1. TiSn2O6 in P42/mnm, tetragonal: the study of doping limits (r2SCAN, against HSE06's band edges) n-type doping limit below the CBM -0.54 eV, Fermi-level limit for hole doping, measured upward from the top of the valence band 1.03 eV
2. In2AlN3 in Cmc21, orthorhombic: the study of doping limits (r2SCAN, against HSE06's band edges) n-type doping limit below the CBM -1.79 eV, Fermi-level limit for hole doping, measured upward from the top of the valence band 0.31 eV
3. CdAs2 in P43212: the study of doping limits (r2SCAN, against HSE06's band edges) n-type doping limit below the CBM -0.11 eV, Fermi-level limit for hole doping, measured upward from the top of the valence band -0.19 eV
4. Cu4SiP8 in I41/a, tetragonal: the study of doping limits (r2SCAN+rVV10, against HSE06's band edges) n-type doping limit below the CBM 0.45 eV, Fermi-level limit for hole doping, measured upward from the top of the valence band 0.19 eV, lower of the two doping limits, each measured into the gap from its band edge 0.19 eV
5. orthorhombic ZnSnN2 in Pna21, orthorhombic: the study of doping limits (r2SCAN+rVV10, against HSE06's band edges) n-type doping limit below the CBM -0.97 eV, Fermi-level limit for hole doping, measured upward from the top of the valence band 0.90 eV, lower of the two doping limits, each measured into the gap from its band edge -0.97 eV
6. CuIn3P2S2 in P-4m2, tetragonal: the study of doping limits (r2SCAN, against HSE06's band edges) n-type doping limit below the CBM -0.20 eV, Fermi-level limit for hole doping, measured upward from the top of the valence band 0.41 eV, lower of the two doping limits, each measured into the gap from its band edge -0.20 eV
7. MgCN2 in R-3m, rhombohedral: the study of doping limits (r2SCAN+rVV10, against HSE06's band edges) n-type doping limit below the CBM 0.74 eV, Fermi-level limit for hole doping, measured upward from the top of the valence band 0.99 eV
8. Cu2SiTe3 in Cc, monoclinic: the study of doping limits (r2SCAN, against HSE06's band edges) n-type doping limit below the CBM 0.51 eV, Fermi-level limit for hole doping, measured upward from the top of the valence band -0.70 eV, lower of the two doping limits, each measured into the gap from its band edge -0.70 eV
9. Rb3TlO3 in P21/c, monoclinic: the study of doping limits (r2SCAN, against HSE06's band edges) n-type doping limit below the CBM -0.14 eV
10. PtIn6Ge2O9 in Fm-3m, cubic: the study of doping limits (r2SCAN, against HSE06's band edges) n-type doping limit below the CBM -0.31 eV, Fermi-level limit for hole doping, measured upward from the top of the valence band 1.02 eV, lower of the two doping limits, each measured into the gap from its band edge -0.31 eV
11. Ag2CdSiS4 in I-42m, tetragonal: the study of doping limits (r2SCAN, against HSE06's band edges) n-type doping limit below the CBM 0.88 eV, Fermi-level limit for hole doping, measured upward from the top of the valence band 0.31 eV
12. xilingolite (Pb3Bi2S6): the study of doping limits (r2SCAN+rVV10, against HSE06's band edges) n-type doping limit below the CBM 0.02 eV, Fermi-level limit for hole doping, measured upward from the top of the valence band 0.45 eV
13. BaAu2SiSe4 in I222, orthorhombic: the study of doping limits (r2SCAN+rVV10, against HSE06's band edges) n-type doping limit below the CBM 1.155 eV
14. Cu2B2SeS3 in C2, monoclinic: the study of doping limits (r2SCAN, against HSE06's band edges) n-type doping limit below the CBM 1.68 eV, Fermi-level limit for hole doping, measured upward from the top of the valence band -0.70 eV, lower of the two doping limits, each measured into the gap from its band edge -0.70 eV
15. Cd3BeSe4 in P-43m, cubic: the study of doping limits (r2SCAN, against HSE06's band edges) n-type doping limit below the CBM -0.38 eV, Fermi-level limit for hole doping, measured upward from the top of the valence band -0.12 eV, larger of the n-type and p-type doping limits -0.12 eV
16. TiSn4O10 in P-1: the study of doping limits (r2SCAN, against HSE06's band edges) n-type doping limit below the CBM -0.74 eV, Fermi-level limit for hole doping, measured upward from the top of the valence band 1.04 eV, lower of the two doping limits, each measured into the gap from its band edge -0.74 eV
17. rhombohedral Al4C3 in R-3m, rhombohedral: the study of doping limits (r2SCAN, against HSE06's band edges) n-type doping limit below the CBM -0.16 eV, Fermi-level limit for hole doping, measured upward from the top of the valence band 0.10 eV
18. SrAl4O7 in C2/c, monoclinic: the study of doping limits (r2SCAN, against HSE06's band edges) n-type doping limit below the CBM -0.48 eV
19. Zn(N3)2 in P21/c: the study of doping limits (r2SCAN+rVV10, against HSE06's band edges) n-type doping limit below the CBM 1.72 eV, Fermi-level limit for hole doping, measured upward from the top of the valence band 2.93 eV
20. ZrS2 in P-3m1, trigonal: the study of doping limits (r2SCAN+rVV10, against HSE06's band edges) n-type doping limit below the CBM -0.73 eV
21. La8Si5ON14 in P-1, triclinic: the study of doping limits (r2SCAN, against HSE06's band edges) n-type doping limit below the CBM 0.91 eV, Fermi-level limit for hole doping, measured upward from the top of the valence band 1.54 eV
22. Sn3GeO8 in Immm: the study of doping limits (r2SCAN, against HSE06's band edges) n-type doping limit below the CBM -2.13 eV, Fermi-level limit for hole doping, measured upward from the top of the valence band 0.79 eV
23. Cu2MgSiTe4 in I-42m, tetragonal: the study of doping limits (r2SCAN, against HSE06's band edges) n-type doping limit below the CBM 0.96 eV, Fermi-level limit for hole doping, measured upward from the top of the valence band -0.05 eV
24. MgZnSi2P4 in I-4: the study of doping limits (r2SCAN+rVV10, against HSE06's band edges) n-type doping limit below the CBM -0.17 eV, Fermi-level limit for hole doping, measured upward from the top of the valence band 0.52 eV, lower of the two doping limits, each measured into the gap from its band edge -0.17 eV